Calculated properties

the orthorhombic ZnGeN2 (100) surface (film thickness 10.8 Å) was studied in HSE06@PBE, where its ionization potential equals 6.39 eV.

Within AM05, the InScN2 (11-20) surface (P3m1) (film thickness 3.5 Å) (remark: doubtful: it includes the strain energy of another functional's geometry) is found to have a surface energy of 1.38 J/m2.

A neutral O vacancy (site 2 of 3) in Ge3SiO8 (Immm) (36-atom cell, from the pure elements) was studied in PBE, where its formation energy equals 4.29 eV.

SrSbBi (P4/nmm) was studied in r2SCAN, where its volume equals 36.4 Å³/atom.